aqueous [TiO(H2P2O7)(H2O)3] complex, distorted octahedral, singlet, ligand bound by 2 phosphoryl O, protonated at phosphoryl O ×2; ligand, in any protonation state: pyrophosphate / ωB97M-V/SMD//B3LYP-D4 with no outer waters / lowest Wiberg bond order from Ti to the ligand's phosphoryl O: 0.53 / highest Wiberg bond order from Ti to the ligand's phosphoryl O: 0.54 / Wiberg bond order from Ti to oxo: 2.01 / lowest Wiberg bond order from Ti to water: 0.13 / highest Wiberg bond order from Ti to water: 0.35